First-principles data

Q: What does DFT-LDA give for boron-site zinc (site 3 of 3) in monoclinic AlBN2 in Cm (11.1% Zn) (remark: doubtful)?
A: The net spin magnetisation per cell is 0.997 μ_B.

Task: estimate the DFT (PBE) result for a neutral bismuth vacancy in tetragonal LuBi2O4Cl in P4/mmm (32-atom cell) (remark: doubtful).
Answer: net spin magnetisation per cell 1.889 μ_B and largest on-site spin moment 0.229 μ_B

Task: estimate the r2SCAN meta-GGA result for zirconium-site niobium (site 2 of 2) in orthorhombic Zr3SiO8 in Cmmm (1 in 6).
Answer: net spin magnetisation per cell 1 μ_B and largest on-site spin moment 0.730 μ_B

Q: What does DFT (PBE) give for N substituting for O (site 3 of 4) in LaB2O4Cl in P-1 (1 in 16)?
A: The net spin magnetisation per cell is 1 μ_B and the largest on-site spin moment is 0.899 μ_B.

Task: estimate the DFT (PBE) result for silicon-site aluminum (site 2 of 4) in monoclinic SiO2 (silica) in C2 (12.5% Al).
Answer: net spin magnetisation per cell 1 μ_B and largest on-site spin moment 0.170 μ_B

Task: estimate the rSCAN result for a neutral Ge vacancy (site 2 of 2) in Ge3N4 in P31c (28-atom cell).
Answer: net spin magnetisation per cell 4 μ_B and largest on-site spin moment 0.657 μ_B

Q: What does DFT (PBEsol) give for a neutral boron vacancy in KBBF (KBe2BO3F2) in R32 (36-atom cell)?
A: The net spin magnetisation per cell is 3 μ_B and the largest on-site spin moment is 0.796 μ_B.

Q: What does DFT (PBEsol) give for indium-site lead (next to 1 As and 3 P) in CuPt-ordered InP0.5As0.5 (1 in 14) (remark: doubtful)?
A: The net spin magnetisation per cell is 0.231 μ_B and the largest on-site spin moment is 0.020 μ_B.

Task: estimate the PBEsol+D3(BJ) result for a neutral arsenic vacancy (next to 3 Al and 1 Ga) in monoclinic GaAl3PAs3 in Pm (32-atom cell) (remark: doubtful).
Answer: net spin magnetisation per cell 0.231 μ_B and largest on-site spin moment 0.026 μ_B

Q: What does DFT (PBE) give for arsenic-site tellurium (site 3 of 3) in monoclinic In3Al4P4As3 in Cm (1 in 9) (remark: doubtful)?
A: The net spin magnetisation per cell is 0.331 μ_B and the largest on-site spin moment is 0.015 μ_B.

Q: What does PBE0 give for lead-site gallium (next to 3 Se and 3 Te) in trigonal Pb3Se2Te in P-3m1 (under -1.5% of biaxial strain in the (0001) plane ({111} on the underlying cubic axes), 16.7% Ga) (remark: doubtful)?
A: The net spin magnetisation per cell is 0.250 μ_B and the largest on-site spin moment is 0.058 μ_B.

Task: estimate the r2SCAN+rVV10 result for Si substituting for As in rhombohedral NaAsF6 in R-3 (1 in 4).
Answer: net spin magnetisation per cell 1 μ_B and largest on-site spin moment 0.157 μ_B

Task: estimate the DFT (PBE) result for Pb substituting for Al in V3Al in Pm-3n (1 in 8).
Answer: net spin magnetisation per cell 0.002 μ_B and largest on-site spin moment 0.000 μ_B

Q: What does DFT (PBEsol) give for lanthanum-site chromium in rhombohedral KLaO2 in R-3m (1 in 7)?
A: The net spin magnetisation per cell is 3 μ_B and the largest on-site spin moment is 2.792 μ_B.

Task: estimate the PBE+D3(BJ) result for molybdenum-site vanadium in hexagonal ordered W0.5Mo0.5Se2 in P-6m2 (under -1.2% of biaxial strain in the (0001) plane, 1 in 4) (remark: doubtful: the moment doesn't fit the electron count, so bands are partly filled on this k-mesh).
Answer: net spin magnetisation per cell 0.614 μ_B and largest on-site spin moment 0.237 μ_B

Q: What does DFT-LDA give for a neutral Hf vacancy in a sheet of HfO2 (36-atom cell)?
A: The net spin magnetisation per cell is 4 μ_B and the largest on-site spin moment is 0.405 μ_B.

Task: estimate the DFT (PBEsol) result for titanium-site lead (site 2 of 2) in triclinic Ti2NbVO8 in P1 (1 in 6).
Answer: net spin magnetisation per cell 4 μ_B and largest on-site spin moment 1.414 μ_B

Q: What does vdW-DF-cx give for a neutral zinc vacancy (site 2 of 4) in trigonal MgZn2O3 in P3m1 (36-atom cell) (remark: doubtful: the moment doesn't fit the electron count, so bands are partly filled on this k-mesh)?
A: The net spin magnetisation per cell is 1.749 μ_B and the largest on-site spin moment is 0.386 μ_B.

Q: What does DFT (PBE) give for a neutral Al vacancy (site 2 of 5) in GaAl5N6 in Cm (36-atom cell)?
A: The net spin magnetisation per cell is 2.999 μ_B and the largest on-site spin moment is 0.455 μ_B.

Q: What does HSE03 give for oxygen-site nitrogen (5-fold site) in orthorhombic SrRuO3 (SRO) in Imma (1 in 18)?
A: The net spin magnetisation per cell is 9 μ_B and the largest on-site spin moment is 1.215 μ_B.

Task: estimate the PBE+D3(BJ) result for a neutral aluminum vacancy (4-fold site) in monoclinic LuAlO3 (LuAP) in Cm (30-atom cell) (remark: doubtful: the moment doesn't fit the electron count, so bands are partly filled on this k-mesh).
Answer: net spin magnetisation per cell 1.974 μ_B and largest on-site spin moment 0.599 μ_B

Q: What does mBJ give for N substituting for O (site 2 of 2) in GaAlO3 in R32 (16.7% N)?
A: The net spin magnetisation per cell is 1 μ_B and the largest on-site spin moment is 0.594 μ_B.

Task: estimate the r2SCAN meta-GGA result for a neutral Al vacancy (next to 4 As) in Al3PAs2 in I-4m2 (30-atom cell).
Answer: net spin magnetisation per cell 3 μ_B and largest on-site spin moment 0.283 μ_B

Q: What does PBE+D3(BJ) give for a neutral molybdenum vacancy (site 2 of 2) in monoclinic WMo2S6 in Cm (27-atom cell) (remark: doubtful: the moment doesn't fit the electron count, so bands are partly filled on this k-mesh)?
A: The net spin magnetisation per cell is 0.609 μ_B and the largest on-site spin moment is 0.095 μ_B.